Simulation summary

We ran r2SCAN with hybrid band edges on GaN with an a-Al0.9Mg0.1O0.88N0.38 overlayer (remark: a learned potential made the glass) and found that its VBO (GaN relative to Al0.9Mg0.1O0.88N0.38) is 0.302 eV.
When I-4 Ti3Ge(110) on R-3m CdCN2(01-12) is calculated with r2SCAN+rVV10, the minimum distance across the interface d_min is 2.01 Å and the interfacial dipole energy is 0.08 eV.
When Cmcm CaAg(010) on P-31m Li2ZrF6(10-10) is calculated with r2SCAN+rVV10, the minimum distance across the interface d_min is 2.33 Å and the interfacial dipole energy is 0.93 eV.
We ran r2SCAN+rVV10 on a SiO2 (001) [P41212]/body-centered cubic W (100) junction (remark: an idealized interface; this method failed its lab check) and found that its reciprocal of the frozen-ion interface capacitance per unit area is -2.1 m²/F and its clamped-ion equivalent oxide thickness change ΔEOT is -0.7 Å.
When a chalcopyrite MgGeAs2 (110)/tetragonal AgInS2 (110) junction, coincidence cell 3 is calculated with r2SCAN+rVV10, the interfacial separation energy per unit area is 0.89 J m-2, the closest atomic contact across the interface is 2.27 Å and the dipole at the interface is -0.24 eV.
We ran r2SCAN meta-GGA on V3Rh on CdS(000-1) and found that its γ_int is 0.54 J m-2.
We ran a dielectric-dependent hybrid+SOC on NaNb0.5Sb0.5O3/LaGaO3 on LaGaO3(001) and found that its VBO (NaNb0.5Sb0.5O3 relative to LaGaO3) is -0.367 eV, its computed band gap E_g of NaNb0.5Sb0.5O3 is 4.763 eV and its computed band gap E_g of LaGaO3 is 5.822 eV.
When Ru (0001) on a CaF2 (111) (fluorite structure) substrate is calculated with r2SCAN+rVV10 (remark: this method failed a lab check: a work of adhesion's change between two substrates), the interfacial cleavage energy is 0.59 J m-2, the work of adhesion W_ad (at most 2γ_metal) is 0.59 J m-2 and the θ_c is 145 deg.
We ran r2SCAN+rVV10 on a tetragonal LaOF (001)/hexagonal WN (10-10) junction (remark: an idealized interface; this method failed its lab check) and found that its relaxed-ion inverse interface capacitance is 0.4 m²/F and its additional equivalent oxide thickness (EOT) including ionic relaxation is 0.1 Å.
We ran r2SCAN+rVV10 on Cr(110) on PtSi(011) (MnP structure) (remark: this method failed its lab check) and found that its interfacial cleavage energy is 3.38 J m-2, its work of adhesion W_ad (at most 2γ_metal) is 3.38 J m-2 and its θ_c is 85 deg.
We ran r2SCAN+rVV10 on a rhombohedral Ca2AsI (10-14)/cubic Th3P4 (100) junction and found that its work of separation (WoS) is 1.12 J m-2, its minimum distance across the interface d_min is 2.93 Å and its interfacial dipole energy is -0.04 eV.
When a film of Zr6FeAl2 on BeTe (110) is calculated with r2SCAN meta-GGA, the γ_int is 0.22 J m-2.